DFT results

Within DFT-PBEsol, intermetallic Ir3Co4 (R3m) is found to have an E_f of 0.08 eV per atom.
Within DFT (r2SCAN), Ir2NSb3 (P2_1) is found to have a theoretical band gap of 0.00 eV.
Within hybrid DFT (HSE06), RbCsSc2S4 (P-6m2) is found to have an E_f of -1.88 eV per atom.
Within DFT (r2SCAN), Ge5Se3Sn2Te4 (Cm) ((100) biaxial strain, ε = +2%) is found to have a strain energy Es of 5.519 meV per atom and a half-trace of the in-plane stress tensor (compression negative) of 1.563 GPa.